- Al11Se16 (aluminum selenide) (space group P-4m2): r2SCAN magnetization M 0.00 μB/atom
- RbCrV2O7 (rubidium chromium vanadium oxide) (space group P21/c): r2SCAN+U magnetization M 0.00 μB/atom
- Li2BaPb3 intermetallic (space group P6/mmm): PBEsol magnetization M 0.00 μB/atom
- SrMg2O3 (strontium magnesium oxide) (space group Immm): r2SCAN magnetization M 0.00 μB/atom
- MgNiGe2O6 (space group R3): r2SCAN+U magnetization M 0.00 μB/atom
- Ta5Mn3 intermetallic (space group P4/mmm): revTPSS magnetization M 0.00 μB/atom
- ZrF4 (space group P42/m): r2SCAN magnetization M 0.00 μB/atom
- HgZn3Te4 (mercury zinc telluride) (space group I-42m): r2SCAN+rVV10 magnetization M 0.00 μB/atom
- ScIrGe (space group P-62m): r2SCAN magnetization M 0.00 μB/atom
- GaTiTaO6 (gallium titanium tantalum oxide) (space group P42nm): r2SCANh magnetization M 0.00 μB/atom
- Sr3TiO5 (strontium titanium oxide) (space group Pmmn): r2SCAN magnetization M 0.00 μB/atom
- Hf3TiO8 (hafnium titanium oxide) (space group I-42m): r2SCAN+rVV10 magnetization M 0.00 μB/atom
- KNi2Ga9 (space group P6/mmm): r2SCAN magnetization M 0.00 μB/atom
- BaSc2(SeO3)4 (space group P-1): r2SCANh magnetization M 0.00 μB/atom
- double perovskite barium zinc tungstate: r2SCAN magnetization M 0.00 μB/atom
- Mg2In2SeS4 (space group P-3m1): HSE06+D3 magnetization M 0.00 μB/atom
- FeTi6N4 (space group Cmcm): r2SCAN+rVV10 magnetization M 0.00 μB/atom
- SrAu8Bi3 intermetallic (space group R3m): r2SCAN+rVV10 magnetization M 0.00 μB/atom
- SiTeS (space group C2/m): r2SCAN+rVV10 magnetization M 0.00 μB/atom
- Zn2SnGeSb4 (space group I-4): r2SCAN magnetization M 0.00 μB/atom
- NiAlMo2O8 (space group P1): r2SCAN+U magnetization M 0.00 μB/atom
- NaAu4In2 intermetallic (space group I4/mmm): r2SCAN magnetization M 0.00 μB/atom
- Zn4BeS5 (zinc beryllium sulfide) (space group I-4): r2SCAN magnetization M 0.00 μB/atom
- thorium titanate (ThTi2O6) (space group C2/c): r2SCAN magnetization M 0.00 μB/atom
- Al8GeO14 (space group Pmc21): r2SCAN magnetization M 0.00 μB/atom
- Lu7Ni2Te2 (lutetium nickel telluride) (space group Imm2): r2SCAN+rVV10 magnetization M 0.00 μB/atom
- CaPd intermetallic (space group Cmcm): r2SCAN magnetization M 0.00 μB/atom
- Na3LaO3 (sodium lanthanum oxide) (space group R-3): HSE06 magnetization M 0.00 μB/atom
- Ag3SnTe3 (silver tin telluride) (space group P21/c): HSEsol magnetization M 0.00 μB/atom
- AgCu2PSe4 (space group I-42m): HSE06 magnetization M 0.00 μB/atom
- GaSbS4 (space group P2/m): r2SCAN+rVV10 magnetization M 0.00 μB/atom
- CaMn2F10 (space group C2): HSE06 magnetization M 0.00 μB/atom